First-principles data

Compound  Space group  Case  Theory  Result
IrRh  Pmmn, #59  (010) surface plane, 11.4 Å thick film  r²SCAN  avg. NN distance rNN 2.648 angstrom; z_max − z_min of the slab's atomic positions 9.415 angstrom; shortest interatomic contact 2.619 angstrom
KTlO  C2/m, #12  (010) surface plane, 3.6 Å thick film  HSE06  avg. NN distance rNN 2.444 angstrom; z_max − z_min of the slab's atomic positions 3.311 angstrom; shortest interatomic contact 2.320 angstrom
Sc2SnN  R-3m  (11-20) surface, 6.5 Å film  r²SCAN  avg. NN distance rNN 2.321 angstrom; z_max − z_min of the slab's atomic positions 5.165 angstrom; shortest interatomic contact 2.067 angstrom
MgScGa  P63/mmc, #194  (10-10) surface plane, 16.4 Å thick film  r²SCAN  avg. NN distance rNN 2.803 angstrom; z_max − z_min of the slab's atomic positions 15.19 angstrom; shortest interatomic contact 2.740 angstrom
ScZr4Cu  P4/mmm, #123  (110) surface plane, 8.9 Å thick film  r²SCAN  avg. NN distance rNN 2.880 angstrom; z_max − z_min of the slab's atomic positions 7.012 angstrom; shortest interatomic contact 2.710 angstrom
beta-TiCu4  -  (001) surface plane, 6.4 Å thick film  r²SCAN  avg. NN distance rNN 2.494 angstrom; z_max − z_min of the slab's atomic positions 5.082 angstrom; shortest interatomic contact 2.460 angstrom
PdNiGeSi  Pmc21, #26  (010) surface plane, 5.9 Å thick film  r²SCAN  avg. NN distance rNN 2.342 angstrom; z_max − z_min of the slab's atomic positions 4.792 angstrom; shortest interatomic contact 2.297 angstrom
TaNi3  -  film with its surfaces parallel to the (0001) planes, thickness ≈ 13 Å, Cu substituted for the outermost Ni  PBEsol  avg. NN distance rNN 2.488 angstrom; thickness between the outermost atoms 10.76 angstrom; minimum distance d_min from a substitution site to any atom in the rest of the slab 2.540 angstrom